Simulation summary

Formula & Case & Method & Remark & Harmonic O-H stretch wavenumber [cm-1] & O-H bond length [Å] & Bader charge of H [e] \\
\hline
interstitial H in amorphous In-Ga-Zn-O with an In:Ga:Zn atomic ratio of 1:3:2 & total charge -1, hydroxyl with metal–O distances 2.02 Å (Ga), 2.03 Å (Zn), 2.12 Å (Ga), H lying 1.61 Å from the nearest other O & DFT (r2SCAN) & a learned potential made the glass; this method's wavenumbers just missed their lab check & 3036 & 0.997 & 0.63 \\
interstitial H in amorphous In-Ga-Zn-O with an In:Ga:Zn atomic ratio of 2:1:1 & q = +1, O–H group with O–Zn = 2.00 Å, O–In = 2.18, 2.25 Å, H···O = 1.64 Å to the next O & DFT (r2SCAN) & a learned potential made the glass; this method's wavenumbers just missed their lab check & 2888 & 1.007 & 0.62 \\
H interstitial in amorphous InGaZnO4 (cooling rate 270 K/ps) & -1 charge, hydroxyl H on an O linked to Ga at 2.05, 2.10 Å and Zn at 2.18 Å, next O at 2.48 Å from H & DFT (r2SCAN) & a learned potential made the glass; this method's wavenumbers just missed their lab check & 3731 & 0.966 & 0.57 \\
hydrogen interstitial defect in a-In-Ga-O, In/Ga = 1/5 & charge -1, hydroxyl O bonded to Ga at 1.91 and 2.03 Å, next O at 1.54 Å from H & DFT (r2SCAN) & a learned potential made the glass; this method's wavenumbers just missed their lab check & 2890 & 1.005 & 0.64 \\
hydrogen interstitial defect in a-In-Ga-O, In/Ga = 1/1 & -1 charge, hydroxyl H on an O linked to Ga at 1.98, 2.04 Å and In at 2.44 Å, next O at 1.61 Å from H & DFT (r2SCAN) & a learned potential made the glass; this method's wavenumbers just missed their lab check & 2976 & 1.001 & 0.62 \\
hydrogen interstitial defect in a-In-Ga-O, In/Ga = 3/1 & q = -1, O–H group with O–Ga = 1.85 Å, O–In = 2.27, 2.40 Å, H···O = 1.99 Å to the next O & DFT (r2SCAN) & a learned potential made the glass; this method's wavenumbers just missed their lab check & 3548 & 0.977 & 0.62 \\
interstitial H in amorphous In-Ga-Zn-O with an In:Ga:Zn atomic ratio of 1:1:2 & +1 charge, hydroxyl H on an O linked to Zn at 2.03, 2.11 Å and In at 2.18 Å, next O at 2.06 Å from H & DFT (r2SCAN) & a learned potential made the glass; this method's wavenumbers just missed their lab check & 3421 & 0.983 & 0.60 \\
interstitial H in amorphous In2O3 & charge -1, as a hydroxyl whose O is bonded to In at 2.15 Å, In at 2.22 Å, In at 2.44 Å, with the next O 2.22 Å from H & DFT (r2SCAN) & a learned potential made the glass; this method's wavenumbers just missed their lab check & 3700 & 0.967 & 0.56 \\
hydrogen interstitial defect in a-In-Sn-O, In/Sn = 9/1 & charge -1, hydroxyl O bonded to In at 2.13, 2.20 and 2.31 Å, next O at 2.08 Å from H & DFT (r2SCAN) & a learned potential made the glass; this method's wavenumbers just missed their lab check & 3719 & 0.964 & 0.56 \\
interstitial H in amorphous In-Zn oxide (In:Zn = 1:5) & charge -1, as a hydroxyl whose O is bonded to Zn at 1.98 Å, Zn at 2.02 Å, Zn at 2.34 Å, with the next O 1.6 Å from H & DFT (r2SCAN) & a learned potential made the glass; this method's wavenumbers just missed their lab check & 2952 & 1.002 & 0.62 \\
interstitial H in amorphous In-Ga-Zn-O with an In:Ga:Zn atomic ratio of 4:1:1 & charge +1, hydroxyl O bonded to In at 2.22, 2.28 and 2.30 Å, next O at 1.66 Å from H & DFT (r2SCAN) & a learned potential made the glass; this method's wavenumbers just missed their lab check & 2898 & 1.007 & 0.63 \\
interstitial H in amorphous In-Zn oxide (In:Zn = 2:1) & charge -1, as a hydroxyl whose O is bonded to Zn at 2.03 Å, Zn at 2.05 Å, Zn at 2.18 Å, with the next O 2.1 Å from H & DFT (r2SCAN) & a learned potential made the glass; this method's wavenumbers just missed their lab check & 3632 & 0.971 & 0.57 \\
hydrogen interstitial defect in a-In-Ga-O, In/Ga = 1/2 & charge +1, hydroxyl O bonded to In at 2.13, 2.19 and 2.30 Å, next O at 1.61 Å from H & DFT (r2SCAN) & a learned potential made the glass; this method's wavenumbers just missed their lab check & 3003 & 1.000 & 0.62 \\
interstitial H in amorphous In-Ga-Zn-O with an In:Ga:Zn atomic ratio of 1:2:1 & q = -1, O–H group with O–Ga = 2.15 Å, O–In = 2.19, 2.27 Å, H···O = 2.32 Å to the next O & DFT (r2SCAN) & a learned potential made the glass; this method's wavenumbers just missed their lab check & 3693 & 0.969 & 0.59 \\
interstitial H in amorphous In-Sn-Zn oxide (In:Sn:Zn = 3:1:2) & charge +1, as a hydroxyl whose O is bonded to In at 2.13 Å, Sn at 2.17 Å, Zn at 2.43 Å, with the next O 1.68 Å from H & DFT (r2SCAN) & a learned potential made the glass; this method's wavenumbers just missed their lab check & 3115 & 0.993 & 0.61 \\
interstitial H in amorphous In-Zn oxide (In:Zn = 1:2) & charge +1, as a hydroxyl whose O is bonded to Zn at 1.95 Å, Zn at 1.97 Å, Zn at 2.03 Å, with the next O 1.52 Å from H & DFT (r2SCAN) & a learned potential made the glass; this method's wavenumbers just missed their lab check & 2505 & 1.028 & 0.63 \\